First-principles data

According to DFT (LDA), Ag$_{2}$KCsO$_{4}$ (C2, #5) (remark: doubtful: it includes the strain energy of another functional's geometry) has an enthalpy of mixing ΔH$_{mix}$ from the C2/c end members CsAgO$_{2}$ and KAgO$_{2}$ of 21.95 meV atom⁻¹.
According to SCAN+rVV10, Al$_{3}$Mn$_{4}$Si (P4/mmm, #123) (+0.75% (001) biaxial strain) has a DOS near E$_{F}$ (about ±0.2 eV) of 0.736 states/eV per atom, an electron spin polarization in an energy window around E$_{F}$ of -46.18 % and a highest spin moment of any atom of 2.864 μB.
According to MACE-MPA-0 (machine-learned potential), VNbZr$_{2}$N$_{4}$ (P3m1, #156) (remark: without LO-TO splitting) has a highest-frequency Γ mode without LO–TO splitting of 602 cm^-1.
According to hybrid DFT (HSE06), Al$_{3}$RuTa$_{2}$ (R-3m, #166) (constrained to the Hf$_{2}$RuAl$_{3}$ lattice) has a calculated E$_{gap}$ of 0.00 eV.
At the PET-OMAD-S (machine-learned potential) level, Al$_{5}$InPAs$_{5}$ (Pmm2, #25) shows an average volume per atom of 23.3 Å^3/atom.
According to DFT (r2SCAN), AuSr$_{4}$ (P2/m, #10) has a calculated E$_{gap}$ of 0.00 eV.
According to DFT-PBEsol, SmIrPt (Imma) (on the lattice of LaIrPt) has a DOS near E$_{F}$ (about ±0.2 eV) of 3.747 states/eV per atom, an electron spin polarization in an energy window around E$_{F}$ of 88.48 % and a highest spin moment of any atom of 5.561 μB.
According to DFT-PBEsol, AgZn$_{5}$ (P4/mmm, #123) has a lowest optical-branch frequency at the BZ center (negative for an imaginary mode) of 49.77 cm^-1.
According to DFT-PBEsol, InCu$_{2}$Mg$_{3}$ (P4/mmm, #123) (remark: doubtful: the k-mesh, or the interpolation on it, may be too coarse; without LO-TO splitting) has a highest-frequency Γ mode without LO–TO splitting of 262 cm^-1.
According to PET-MAD-S 1.6 (machine-learned potential), Rb$_{3}$KH$_{4}$Po$_{4}$ (Imm2, #44) has an average volume per atom of 33.4 Å^3/atom.
At the DD-r²SCANH level, MoKCs$_{2}$Br$_{6}$ (Fm-3m, #225) shows a highest spin moment of any atom of 2.474 μB.
At the DFT (r2SCAN) level, BiAlZnTe (R3m, #160) shows a heat of formation of -0.27 eV per atom.
At the DFT-PBEsol level, NbYN$_{2}$ (P6$_{3}$/mmc, #194) (+1.5% (0001) biaxial strain) shows a lowest optical-branch frequency at the BZ center (negative for an imaginary mode) of 114.9 cm^-1.
According to MACE-MPA-0 (machine-learned potential), PdMg$_{2}$H$_{4}$ (I4/mmm, #139) has a bulk modulus K of 72 GPa.
At the PBEsol+DMFT level, Mn$_{2}$Sr$_{2}$OSe$_{2}$F$_{2}$ (I4/mmm, #139) shows a largest long-lived d-shell local moment in the paramagnetic state of 4.795 μB and an instantaneous d-shell moment (maximum over sites) of 4.816 μB.
At the OFR2 level, CsRbAuBr (F-43m) shows a hole eff. mass (directional harmonic avg.) of 1.303 m₀.